compound; theory; remark; k_hop,2 per path, second-easiest direction (T = 25 °C) [s⁻¹]; k_hop,2 per path, second-easiest direction (T = 100 °C) [s⁻¹]; k_hop,2 per path, second-easiest direction (T = 250 °C) [s⁻¹]; k_hop,2 per path, second-easiest direction (T = 400 °C) [s⁻¹]
single Mn atom adsorbed on the distorted bare (100) surface of cubic TaN; transition-state theory on RPBE with rev-vdW-DF2's prefactor; "the same calculation in r2SCAN+rVV10 missed its lab check on barriers; a soft, vacancy-free slab, unlike the real crystal; the prefactor is assumed, and may be tenfold off"; 4.5e+06; 6.2e+07; 1.2e+09; 6.6e+09
single C adatom on the Rh(110) surface; transition-state theory on RPBE with PBEsol's prefactor; the same calculation in r2SCAN+rVV10 missed its lab check on barriers; 0.036; 28; 57000; 3.9e+06
single chromium adatom on a bare NiAl(110) surface; transition-state theory on r2SCAN+rVV10; this method missed its lab check on barriers; 270000; 6.5e+06; 2.5e+08; 1.8e+09